Computed values

At the r²SCAN level, AlGa$_{2}$Ir$_{2}$NiTi$_{3}$ (Amm2) shows a stiffness matrix element C$_{11}$ of 279 GPa, a stiffness matrix element C$_{12}$ of 117 GPa, a stiffness matrix element C$_{13}$ of 125 GPa, a stiffness matrix element C$_{22}$ of 326 GPa, a stiffness matrix element C$_{23}$ of 138 GPa and a stiffness matrix element C$_{33}$ of 323 GPa. According to r2SCAN+rVV10, Cs$_{6}$P$_{4}$V (P6$_{3}$mc) has a volume of 38.3 Å³ per atom. At the r2SCAN+U level, TiNb3(PO4)6 (P1) shows a saturation magnetic polarisation J$_{s}$ of 0.024 T. At the r²SCAN level, KAgF$_{4}$ (potassium tetrafluoroargentate(III)) (I4/mcm) shows a conduction-band effective mass parallel to the ab plane of 12 m0 and a m$_{e}$* along c of 3.6 m0.